RPBE//rev-vdW-DF2 gives the reaction CH3C(C)C(C)CH3* → 2 CH3CC* on Ru/Si-terminated CsCl-type RuSi(110) precovered with 14.4 Si per nm² (0.97 nm² cell) (remark: the surface itself rearranges; the barrier may be too low, as DFT didn't follow the whole path) a reverse reaction barrier with respect to separately adsorbed products of 1.45 eV and a transition-state energy relative to that on the clean surface, both referenced to the gas phase of 0.73 eV.